{"formula": "ScNiGa5", "sg": "P4/mmm", "xc": "r2SCAN", "density [g/cm³]": 6.73, "cohesive energy [eV/atom]": 3.73, "states at Fermi level [per eV per atom]": 0.342}
{"formula": "LaCuSn3", "sg": "I4mm", "xc": "PBEsol", "logarithmic mean energy of the phonons that couple [meV]": 4.6, "London penetration depth without defects [nm]": 52, "coherence length without defects [nm]": 215, "spread of the superconducting gap over the Fermi surface [%]": 36, "product of λ and the phonons' mean square energy [meV²]": 56}